Computed values

Nb3CrC4 (space group Pm-3m) | rSCAN | magnetic moment per atom 0.29 μ_B/atom
PdMn7 (space group Fm-3m), ε_biax = -1% in the (001) plane | GGA-PBEsol (remark: doubtful: the cells may be in different spin or electronic states, so their differences needn't come from the stated change) | magnetic moment per atom 0.26 μ_B/atom
Mn2Al2Ge (space group P-3m1) | r2SCAN+SOC | magnetic moment per atom 1.03 μ_B/atom
CoRh2Pd (space group I-4m2) | AM05 | magnetic moment per atom 0.66 μ_B/atom
MnPtNi4 (space group Cmmm), +1.5% strain applied along the [100] axis | GGA-PBEsol | magnetic moment per atom 1.01 μ_B/atom
LaRhBiO6 (space group P312) | r2SCAN+rVV10 | magnetic moment per atom 0.11 μ_B/atom
Cu2MoBr6 (space group R-3), +2.4% biaxial strain in the (0001) plane, other dimensions held | rVV10 | magnetic moment per atom 0.22 μ_B/atom
VMn3Ga2C2 (space group P3m1) | LDA | magnetic moment per atom 0.66 μ_B/atom
Ag2TiCrS4 (space group P2/m) | optB86b-vdW | magnetic moment per atom 0.27 μ_B/atom
ZnNi2Cu3 (space group P6/mmm), cell parameters taken from MgNi2Cu3 | r²SCAN | magnetic moment per atom 0.00 μ_B/atom
Co5Al4Ge (space group P4/mmm), +0.5% uniaxial strain along [001] | r2SCAN+rVV10 | magnetic moment per atom 0.17 μ_B/atom
rhombohedral lanthanum ferrite, ε_biax = +1.2% in the (0001) plane | GGA-PBEsol | magnetic moment per atom 0.60 μ_B/atom [experiment: unstrained LaFeO3 (orthorhombic perovskite, Pnma): saturation moment per atom = 0.0088 μB (single crystal, in a saturating field, weak ferromagnetic moment of canted antiferromagnet, bulk)]
PdRuF6 (space group R-3), ε_biax = +1% in the (0001) plane | AM05 (remark: doubtful: a missing or small moment may come from starting with too little spin, or none) | magnetic moment per atom 0.19 μ_B/atom
gadolinium pyrosilicate (space group C2/m), ε_biax = -0.75% in the (100) plane | mTASK | magnetic moment per atom 1.27 μ_B/atom
Pt3Rh (space group P-6m2), cell parameters taken from Pt3Au | HSE | magnetic moment per atom 0.78 μ_B/atom
Ti2AgIn (space group P4/mmm) | GGA-PBEsol | magnetic moment per atom 0.16 μ_B/atom
MnFe2ZnN (space group P4/mmm), ε_biax = +2% in the (110) plane | LDA | magnetic moment per atom 0.89 μ_B/atom
RhNi2Sn (space group P4/mmm) | WC | magnetic moment per atom 0.10 μ_B/atom
VFeRhPt (space group Pmmm), +0.5% strain applied along the [001] axis | r²SCAN (remark: doubtful) | magnetic moment per atom 0.42 μ_B/atom
V2Sn3S7Se3 (space group P3m1) | rVV10 | magnetic moment per atom 0.14 μ_B/atom
SrCoCu2O4 (space group P4/mmm) | optB86b-vdW | magnetic moment per atom 0.20 μ_B/atom
InVO2 (space group R-3m), under +1.5% shear between [0001] and [1-100] | optB88-vdW+U | magnetic moment per atom 0.50 μ_B/atom
CoPdNi4 (space group P3m1), +2.4% uniaxial strain along [11-20] | r2SCAN+rVV10 | magnetic moment per atom 0.86 μ_B/atom
Fe2CoIr6 (space group P-31m), +4.5% biaxial strain in the (0001) plane | PBEsol+SOC | magnetic moment per atom 0.78 μ_B/atom